r2SCAN gives hexagonal Cu$_{2}$SiSr (space group P6$_{3}$/mmc, hexagonal) a bulk modulus of 71 GPa.
HSE06 predicts that monoclinic CsO$_{8}$P$_{2}$W (space group C2/m, monoclinic) has a sizes of the largest moments within atomic spheres (W) of 0.45 μB.
r2SCAN predicts that AlHf$_{2}$N MAX phase (space group P6$_{3}$/mmc, hexagonal) (remark: metallic, and in good metals electrons carry most of the heat) has an electronic thermal conductivity by Wiedemann Franz at 300 K of 40 W/(m K), a bulk over shear modulus of 1.39, a longitudinal sound speed of 5.55 km/s, a transverse sound speed of 3.37 km/s, a mean sound speed of 3.72 km/s, a Debye temperature of 443 K and a minimum lattice thermal conductivity of 1.1 W/(m K).
r2SCAN gives tetragonal AgPdZr$_{4}$ (space group P4/mmm, tetragonal) a unscreened plasma energy of free electrons of 3.76 eV, a least unscreened plasma energy over polarisations of 3.14 eV, a lowest plasmon of 12.86 eV, a plasmonic quality −ε1/ε2 at 633 nm of 0.09, a sunlight absorbed by an opaque piece of 39 % and a daylight through a 10 nm film of 18 %.